Ag at the (11-22)[1-100] symmetric tilt grain boundary in hcp Ru, substituting for Ru, 4.23 solute atoms per nm² by r2SCAN → closest Ag-Ru approach 2.65 Å, net Bader charge of the Ag solute atom -0.10 e, grain boundary expansion relative to the clean boundary, measured along the boundary normal 0.07 Å